Simulation summary

Au1 In1 Li2 (space group F-43m) by r2SCAN meta-GGA (remark: not checked against measurements) => ρ₀ × λ, isotropic constant electron mean free path 9.86 ×10⁻¹⁶ Ω m²
amorphous SiO2 with 2.1 OSiMe3 and 2.1 OH per nm², surface Si atom (bonded to 4 O; 3.9 Å below the surface's top heavy atom) by r2SCAN ΔSCF on r2SCAN+rVV10 geometries (remark: its lab check passed, but had no case like this; one small patch, and a learned potential made the glass; the surface is metastable, as it has a lower form) => Si 2p3/2 CEBE (vs. vacuum, calibrated to one measured line) 107.62 eV, Si 2p3/2 binding energy shift relative to the substrate peak -0.76 eV, initial-state term of ΔEB(Si 2p3/2) relative to the substrate line -0.91 eV, Si 2p3/2 XPS shift due to final-state effects, measured from the substrate's own peak 0.15 eV
In-Ga-O in the amorphous phase (In:Ga at. ratio 1:1), O atom (bonded to 1 In and 2 Ga; to 2 In and 2 Ga without the defect; 2.83 Å from the defect) at an O vacancy (charge 0; the missing O was bonded to 2 In and 1 Ga; nearest metals Ga at 1.5 Å, In at 1.7 Å, In at 2.7 Å, Ga at 3.1 Å and Ga at 3.2 Å) by r2SCAN meta-GGA (remark: not checked against measurements; a learned potential made the glass; with the core hole its sign may differ) => initial-state O 1s core-level binding energy shift relative to the O average in the defect-free film 0.64 eV, initial-state O 1s core-level shift (CLS) from the same atom's binding energy in the pristine structure 0.10 eV
reaction Ru(C2H5)Cp(CO)2(g) + 19 O3(g) → Ru(s) + 7 CO2(g) + 2 CO(g) + 19 O2(g) + 5 H2O(g) by RPBE//rev-vdW-DF2 (remark: this method missed its lab check, putting depositions too far uphill) => reaction energy (electronic) -65.51 eV, reaction free energy at 200 °C with each gas at 1 bar -74.23 eV, reaction free energy at 300 °C with each gas at 1 bar -76.09 eV, reaction free energy at 400 °C with each gas at 1 bar -77.91 eV
bare Cu(111), bis(cyclopentadienyl)ruthenium adsorbed on a full inhibitor layer of ethanol (bound by EtOH → C2H5O* + ½ H2; 4.7 per nm²), less one molecule per cell,, 1.48 nm² cell by optB88-vdW//r2SCAN+rVV10 (remark: not checked against measurements) => molecular ΔE_ads (negative for binding) -0.76 eV
reorganized form of the bare monoclinic HfO2 (001) facet after removal of 2.8 O/nm² and addition of 2 Br in place of each, reaction O(surface) + Br2(g) → 2 Br(surface) + 1/2 O2(g), 1.05 nm^2 surface supercell by rev-vdW-DF2//r2SCAN+rVV10 (remark: not checked against measurements; a rebuilt layer, which a real surface needn't reach) => integral reaction energy at this coverage, averaged from zero coverage -0.12 eV
N1 Ti1(332) surface (space group Fm-3m), unreconstructed vicinal with (111) terraces ending in N, minimum-energy edge termination in PBEsol with chemical potentials halfway between their limits, least coordinated site 3-coordinate N, 0.67 N missing per repeat compared with bulk and terraces by DFT (PBEsol) (remark: not checked against measurements) => γ_surf (chemical potentials midway between the pure elements' limits) 3.52 J m⁻²
C (space group Fd-3m), B on C's site next to a vacancy of C, in its lowest form at each charge by HSE06 hybrid DFT => hydrostatic strain-induced shift in formation energy for charge state q = +1 at ΔV/V = -1.5%, with EF at the valence band maximum 62 meV, hydrostatic strain-induced shift in formation energy for charge state q = +1 at ΔV/V = +1.5%, with EF at the valence band maximum -74 meV, E_f(ε) − E_f(0) for charge state q = +1 with EF at the VBM, biaxial strain ε = -2% in the (001) plane, most favorable orientation 215 meV, E_f(ε) − E_f(0) for charge state q = +1 with EF at the VBM, biaxial strain ε = +2% in the (001) plane, most favorable orientation 13 meV, formation energy at -1% strain under [110] uniaxial stress relative to the unstrained crystal, charge state +1, energetically most favourable orientation, Fermi level at the valence band maximum 58 meV, formation energy at +1% strain under [110] uniaxial stress relative to the unstrained crystal, charge state +1, energetically most favourable orientation, Fermi level at the valence band maximum -11 meV
gas-phase dissociation HfF3(NMe2)⁻ → HfF2(NMe2)⁻ + F by ωB97M-V//ωB97X-D3(BJ) (remark: not checked against measurements) => energy of dissociation at 0 K 6.23 eV
monoclinic (P21/c) Hf0.5Zr0.5O2 with Fe on 12.5% of the cation sites and compensating vacancies on 3.12% of the O sites, stress-free, one quasi-random Hf14Zr14Fe4O62 cell by r2SCAN+rVV10 => average AIM (Bader) charge of Fe 1.87 e, average AIM (Bader) charge of Hf 2.72 e, average AIM (Bader) charge of Zr 2.67 e, average AIM (Bader) charge of O -1.34 e
amorphous In-Ga-Zn oxide (In:Ga:Zn = 5:1:6), O atom (bonded to 4 In; 2.68 Å from the defect) at an O vacancy (charge 0; the missing O was bonded to 3 In and 1 Zn; nearest metals In at 1.5 Å, Zn at 1.8 Å, In at 2.3 Å, In at 2.9 Å and Zn at 3.3 Å) by HSE06 on r2SCAN geometries (remark: such values missed their lab check; a learned potential made the glass) => ¹⁷O quadrupole coupling C_Q (eQV_zz/h) 2.47 MHz
wurtzite Al0.67Sc0.33N doped with 2.08% Gd on the cation sites, fully relaxed, one Al31Sc16GdN48 SQS, uniform switching through the layered hexagonal (P6_3/mmc) structure by DFT (PBEsol) (remark: not checked against measurements) => ferroelectric switching barrier 61.0 meV per formula unit, ΔE between final and initial polarization states, E_final − E_initial, with dopants kept on their original sites 5.4 meV per formula unit
pair of neutral Lu and Hf atoms in vacuum, b = 0 trajectory on the lowest electronic state found, as a function of relative translational energy by scalar-relativistic PBE0 (remark: not checked against measurements) => r_min at 300 eV 0.968 Å, r_min at 1000 eV 0.746 Å, r_min at 3000 eV 0.569 Å
Cl on O's site in amorphous In-Ga oxide (In:Ga = 3:1), charge -1, as a chloride ion, with two electrons trapped near it, with Cl bonded to In at 2.61 Å, In at 2.77 Å, In at 2.80 Å by r2SCAN meta-GGA (remark: a learned potential made the glass; in a larger cell the conduction band may take its electrons) => maximum harmonic wavenumber ν̃_max of the defect atoms, host held fixed 274 cm-1, net Bader charge of that chlorine atom -0.71 e
gas-phase reaction MoOF4 + B(OH)(OSiH3)2 → Mo(OB(OSiH3)2)(OH)F4, second reactant: a molecular model of boron's hydroxyl; surface modeled: silica by transition-state theory with Eckart tunneling on r2SCAN-D4//ωB97X-D3(BJ) (ωB97X-V for some structures) (remark: not checked against measurements) => log₁₀[k∞(100 °C)/(cm³ molec⁻¹ s⁻¹)] -27.2, log₁₀[k∞(200 °C)/(cm³ molec⁻¹ s⁻¹)] -24.8, log₁₀[k∞(300 °C)/(cm³ molec⁻¹ s⁻¹)] -23.2, log₁₀[k∞(400 °C)/(cm³ molec⁻¹ s⁻¹)] -22.0
gas-phase dissociative ionization e⁻ + ZnMePh → ZnPh⁺ + CH3 + 2 e⁻ by PBE0-D3(BJ)//ωB97X-D3(BJ) (remark: not checked against measurements) => thermochemical threshold Eth(0 K) 10.15 eV